Computed values

Within r²SCAN, ZnSiP2 (space group P-4m2) (temperature: 300) is found to have a maximum directional lattice thermal conductivity at 300 K from the Boltzmann transport equation with r2SCAN of 45.53 W/m-K, an average lattice thermal conductivity κL at 300 K without isotope scattering (Boltzmann transport equation, r2SCAN) of 41.22 W/m-K, a relative weight of four-phonon processes in the scattering of heat-conducting phonons at 300 K (r2SCAN Boltzmann transport) of 6.2 %, a phonon MFP at 50% of cumulative κL at 300 K from the Boltzmann transport equation with r2SCAN of 313.1 nm, a lattice thermal conductivity κa at 300 K from r2SCAN BTE calculations of 45.53 W/m-K and a phonon thermal conductivity along b at 300 K from r²SCAN Boltzmann transport calculations of 45.53 W/m-K.
Within DD-RSH-CAM with spin-orbit coupling, zinc-blende ZnS (space group #216) is found to have a calculated VBM–CBM gap of 4.11 eV. As measured, it has a band gap of 3.66 eV (zincblende, 300 K, direct).
Within the Boltzmann equation for a metal (on r2SCAN's electron-phonon coupling, with PBEsol's spin-orbit correction), Sc5SbSe5 (space group #8) (spin-orbit: if heavy) is found to have a phonon-limited electrical resistivity at 300 K of 33.74 μΩ cm, a lowest principal value of ρe-ph at 300 K from r2SCAN with any correction for spin-orbit interaction of 31.26 μΩ cm, a resistivity anisotropy ρ_max/ρ_min (r2SCAN, with any spin-orbit correction) of 1.14, a conduction-electron mean free path at 300 K calculated with r2SCAN plus any correction for spin-orbit interaction of 6.4 nm, a τ_Drude (300 K, r2SCAN, SOC-corrected where applicable) of 11.9 fs and a ρ(300 K) for 8 nm × 8 nm wire (r2SCAN, SOC-corrected where applicable) of 59.3 μΩ cm.
CuBC4N4 (space group #215) was studied in DD-r2SCANH with spin-orbit coupling, where its DD-r²SCANH Eg(min. direct) − Eg(fundamental) equals 0.15 eV.
LaZnGe2 (space group #11) was studied in r²SCAN, where its formation energy equals -0.60 eV/atom.
Nd3TaO7 (space group #63) was studied in r2SCAN+rVV10, where its bulk modulus B equals 144 GPa.
LiSr3Tl (space group Cmcm) was studied in r²SCAN, where its bulk modulus B equals 19 GPa.
wolframite InTaO4 (space group P2/c) was studied in Boltzmann equation in r2SCAN, where its r2SCAN BTE coherent share of κ_lat at 300 K equals 2.60 %, its lattice thermal conductivity anisotropy ratio κ_max/κ_min at 300 K (BTE, r2SCAN) equals 1.68, its lattice thermal conductivity along the least conductive direction at 300 K (BTE, r2SCAN) equals 9.54 W/m-K, its mean phonon Γ/ω at 300 K (r2SCAN BTE) equals 1.42 %, its r2SCAN BTE lattice thermal conductivity at 300 K, averaged over x, y and z equals 12.76 W/m-K and its mean phonon thermal conductivity κph at 300 K and 20 nm grain size calculated with the r2SCAN functional equals 4.82 W/m-K.
Lu6Te2S (space group #14) was studied in phonons alone in PBEsol, at 300 K, where its electron mean free path at 300 K equals 2.1 nm.
Within AMSET without the carriers' screening of phonons (r2SCAN's bands fitted to HSE06's, with spin-orbit coupling), YCuS2 (space group Pnma) is found to have an electron mobility at 600 K (AMSET) of 7 cm² V⁻¹ s⁻¹, an AMSET power factor at 600 K and optimal electron doping of 12.1 μW/(cm K²), an AMSET thermopower at n = 10¹⁹ cm⁻³ and T = 600 K of -481 μV/K, a peak dimensionless figure of merit for electron carriers at 600 K with an assumed phonon thermal conductivity κph of 0.49, an electron drift mobility along the second-best axis at T = 600 K from AMSET of 1 cm² V⁻¹ s⁻¹ and an inverse electron lifetime due to polar phonons in the impurity-free crystal at 600 K of 286.1 per ps.
Within r²SCAN, a (102)-oriented surface of NaLi2Ag2 (space group #123) (remark: perhaps lowered by a distortion) is found to have an E_surf of 0.47 J/m2.
Within r²SCAN, Ti4ZnN2 (space group #194) (remark: the magnetic order is undecided) is found to have a net spin moment of 0.10 μB/atom.
Fe4Al3 (space group #12) was studied in r²SCAN, where its D_calc equals 5.79 g/cm^3 and its cohesive energy equals 4.34 eV/atom.
Within r²SCAN, Sr3GeO5 (space group #108) is found to have a D_calc of 5.18 g/cm^3, an energy relative to competing phases of 24 meV atom⁻¹ and a cohesive energy of 5.38 eV/atom.
Within r²SCAN, SnS2 (space group Fd-3m) is found to have a maximum directional lattice thermal conductivity at 300 K from the Boltzmann transport equation with r2SCAN of 6.50 W/m-K.
MgAl2SnAs4 (space group I-42m) was studied in r2SCAN, on the structure from HSEsol, of the electrons alone, at long wavelengths, where its n_r2SCAN equals 2.984 and its Δn (r2SCAN) equals 0.053.
TaGa2 (space group #62) was studied in r²SCAN, where its minimum plasma energy ħω_p over all directions equals 2.74 eV, its largest principal plasma frequency equals 3.47 eV, its unscreened plasma frequency along a equals 3.47 eV, its plasma frequency ωp along b equals 3.31 eV, its c-axis plasma frequency equals 2.74 eV and its rms Fermi velocity equals 4.42 10⁵ m/s.
ZnWN2 (space group #186) was studied in r2SCANh, where its electronic part of the relative permittivity (εel) equals 11.20, its min ω_opt(Γ) equals 49 cm^-1 and its ω_max(Γ) with LO–TO splitting equals 896 cm^-1.
Within r²SCAN, BaGd2S4 (space group #62) is found to have a modulus of rigidity of 32 GPa and an elastic modulus (E) of 82 GPa.
Within r2SCAN+rVV10, Sb3Te2 (space group #166) is found to have a width of the spectral range with hyperbolic behavior of 0.00 eV, a C* value in CIELAB colour space of 2, a L* of 88, a color coordinate a* of 0.00, a b* value of -2 and a lowest principal plasma energy of 4.63 eV.
NaTc3As2 (space group #12) was studied in r²SCAN, where its V/N equals 18.1 Å^3/atom.
Ga2GeS (space group #122) was studied in perturbation theory (r2SCAN), where its electronic dielectric constant supplied to AMSET equals 11.0.
Within HSE06+D3, K3Ca(HPO4)(PO4) (space group Cm) is found to have a formation energy of -2.54 eV/atom.
Within r2SCAN+rVV10, LiBC (space group #194) is found to have a D_calc of 2.18 g/cm^3, an energy relative to competing phases of -88 meV atom⁻¹ and a cohesive energy of 5.66 eV/atom.